DFT results

C<sub>2</sub>H<sub>4</sub> on an unpassivated Si<sub>0.5</sub>Ge<sub>0.5</sub>(100) film surface, buckled dimers, primitive (2×2) reconstruction, coverage 0.82 per nm², intact / ωB97M-V//r2SCAN+rVV10 (remark: the same calculation in r2SCAN+rVV10 missed its lab check; one random arrangement of the alloy) / adsorption energy (negative if bound): -1.86 eV
cubic SiC (silicon carbide) in F-43m, in biaxial tension in (111), equal strains in the plane, free along its normal / DFT-r2SCAN / energy relative to the unstrained crystal at 0.8% in-plane biaxial strain: 2.5 meV/atom / energy relative to the unstrained crystal at 2% in-plane biaxial strain: 15.2 meV/atom / energy relative to the unstrained crystal at 4% in-plane biaxial strain: 57.9 meV/atom / energy relative to the unstrained crystal at 6% in-plane biaxial strain: 124.2 meV/atom / energy relative to the unstrained crystal at 8% in-plane biaxial strain: 210.2 meV/atom / energy relative to the unstrained crystal at 10% in-plane biaxial strain: 312.5 meV/atom
the reaction MoOCl4* → MoCl4* + O* on Mo(321) precovered with 5.4 Al per nm², 1.11 nm² cell / harmonic transition-state theory on rev-vdW-DF2 (remark: this method missed its lab check on clean surfaces' barriers; may be too fast, as any rise to the separated fragments isn't counted) / base-10 logarithm of the reactive sticking coefficient at 300 °C: 0.0
bare (0001) face of beta-Si<sub>3</sub>N<sub>4</sub>, S atom (in F2S; bonded to 2 F, and to 2 N of the surface) of reacted SF6 (split into F2S (on N) and 4 × F (on Si)), coverage 0.67 per nm² / PBEsol ΔSCF on r2SCAN+rVV10 geometries (remark: its lab check passed, but had no case like this; the surface is metastable, as it has a lower form; other products may be lower) / S 2p3/2 BE (vs. E<sub>vac</sub> of the adsorbate-free surface, one-point calibration to experiment): 174.51 eV